the reaction CH2CCHCCH2* → CH2CCHCCH* + H* on Mo(111) by r2SCAN+rVV10//rev-vdW-DF2 (remark: the same calculation in rev-vdW-DF2 missed its lab check) → activation energy (Ea) relative to the adsorbed reactant state 0.34 eV
loss of one H atom from adsorbed CH3CC to the surface, forming CH2CC* and H*, on Al-terminated Al3Ti(110) by r2SCAN+rVV10//rev-vdW-DF2 (remark: the same calculation in rev-vdW-DF2 missed its lab check) → activation energy (Ea) relative to the adsorbed reactant state 1.32 eV
surface reaction SiICH2CHCH2* → SiCH2CHCH2* + I* on the Si-terminated PtSi(011) surface (axes b < a < c) by r2SCAN+rVV10//rev-vdW-DF2 (remark: the same calculation in rev-vdW-DF2 missed its lab check) → activation energy (Ea) relative to the adsorbed reactant state 0.46 eV
reaction Al(CH3CH(CH2)CH3)I* → Al(CH3CH(CH2)CH3)* + I* on Al-terminated θ-CuAl2(001) by r2SCAN+rVV10//rev-vdW-DF2 (remark: the same calculation in rev-vdW-DF2 missed its lab check) → activation energy (Ea) relative to the adsorbed reactant state 0.42 eV
the reaction CH3N(CH2)CH2* → CH3NCH2* + CH2* on Al/Sc-terminated Al3Sc(111) by rev-vdW-DF2 (remark: this method missed its lab check) → activation energy (Ea) relative to the adsorbed reactant state 1.21 eV
*C2H4 → *CH2CH + *H on the Co/Si-terminated CoSi(100) facet by rev-vdW-DF2 (remark: this method missed its lab check) → activation energy (Ea) relative to the adsorbed reactant state 1.07 eV, apparent activation energy relative to the gas-phase reactant -0.26 eV
CH2C(CH)CH2 transfer from adsorbed Ru(CH2C(CH)CH2)(CO)3 to the Al-terminated RuAl(100) surface to leave adsorbed Ru(CO)3 by RPBE//rev-vdW-DF2 → activation energy (Ea) relative to the adsorbed reactant state 0.35 eV
decomposition of adsorbed cyclo[CH2CH2CHCHCH] to adsorbed cyclopentadiene and adsorbed H on Ru(10-11) by optB88-vdW//rev-vdW-DF2 (remark: the same calculation in rev-vdW-DF2 missed its lab check) → activation energy (Ea) relative to the adsorbed reactant state 0.15 eV
the reaction CH3C(CH)OH* → CH3C(CH)O* + H* on Al/Co-terminated CoAl(110) by RPBE//rev-vdW-DF2 → activation energy (Ea) relative to the adsorbed reactant state 0.47 eV
loss of one N atom from adsorbed HCN to the surface, forming CH* and N*, on Si-terminated NiSi2(111) by r2SCAN+rVV10//rev-vdW-DF2 (remark: the same calculation in rev-vdW-DF2 missed its lab check; only an estimate, as no saddle converged) → activation energy (Ea) relative to the adsorbed reactant state 2.38 eV, apparent activation energy relative to the gas-phase reactant 1.50 eV
loss of one I atom from adsorbed NbI4 to the surface, forming NbI3* and I*, on Si-terminated NbSi2(10-12) by rev-vdW-DF2 (remark: this method missed its lab check; the surface itself rearranges) → activation energy (Ea) relative to the adsorbed reactant state 0.19 eV
loss of one Cl atom from adsorbed AlClF to the surface, forming AlF* and Cl*, on Al-terminated Al3Ta(110) by r2SCAN+rVV10//rev-vdW-DF2 (remark: the same calculation in rev-vdW-DF2 missed its lab check) → activation energy (Ea) relative to the adsorbed reactant state 0.88 eV
reaction cyclo[CH(Si)CHCHCHCH]* → (Cp)* + Si* on Si-terminated Mo3Si(110) by rev-vdW-DF2 (remark: this method missed its lab check) → activation energy (Ea) relative to the adsorbed reactant state 0.22 eV
the reaction Ta(HI)(NH)I2* → Ta(NH)I2* + HI* on N-terminated ε-TaN(10-11) by r2SCAN+rVV10//rev-vdW-DF2 (remark: the same calculation in rev-vdW-DF2 missed its lab check; only an estimate, as no saddle converged) → activation energy (Ea) relative to the adsorbed reactant state 0.11 eV
the reaction MoO2(NH3)* → MoO(NH2)(OH)* on Mo/N-terminated β-Mo2N(001) by r2SCAN+rVV10//rev-vdW-DF2 (remark: the same calculation in rev-vdW-DF2 missed its lab check) → activation energy (Ea) relative to the adsorbed reactant state 1.20 eV
CH3CH2CH2C* → CH3CH2CHC* + H* on Rh(111) by rev-vdW-DF2 (remark: this method missed its lab check) → activation energy (Ea) relative to the adsorbed reactant state 0.71 eV